LuAu4In (Cmmm, orthorhombic) by r2SCAN => atomic volume 19.2 Å^3/atom
NbZrTa2N4 (Pmm2) by MACE-MPA-0 (machine-learned potential) => G_VRH 159.9 GPa, Hill-averaged Young's modulus 412.1 GPa, Poisson's ratio νH in the Hill approximation 0.288, isotropic aggregate VP 6.902 km/s, vt (polycrystal) 3.764 km/s, θD^el 560.8 K